With PBEsol, we obtain for HfZrSi2O8 (space group C2/m) a computed widest band gap in the vicinity of the Fermi level of 2.595 eV and a computed energy gap between occupied and unoccupied states of 2.595 eV.

With PBEsol, we obtain for the (010) face of cementite-type Pd3P (11.1-Å-thick slab) a surface energy of 1.51 J/m².

Calculations on magnesium orthosilicate (space group P-3m1) with PBEsol yield an a of 5.947 angstrom and a lattice parameter c of 4.791 angstrom.

With PBEsol, we obtain for the (11-20) face of Ga2Al3As4Sb (space group R3m) (8.1-Å-thick slab) a valence band maximum below the vacuum level of 5.07 eV.

With PBEsol, we obtain for neutral selenium on the sulfur site (next to 3 Mg and 1 Zn) in Mg2Zn2S3Se (space group P3m1) (32-atom simulation cell, with respect to the elemental phases) a formation enthalpy of 0.51 eV.

With PBEsol, we obtain for the (11-20) face of NiAs-type nickel(II) telluride (space group P6_3/mmc) (4.0-Å-thick slab) an electron work function of 4.30 eV.

With HSE06@PBE, we obtain for the (100) face of hafnium oxide (space group P4_2/nmc) (7.2-Å-thick slab) a computed band gap Eg of 5.58 eV. In the lab, bulk HfO2 (phase not stated) shows a band gap of 5.8 eV (approximate value).

Calculations on the (11-20) surface of ZrTiC2 (space group R-3m) (8.0 Å film) with r2SCAN yield a near-Fermi-level density of states (DOS, window half-width ≈ 0.2 eV) of 0.368 states/eV per atom.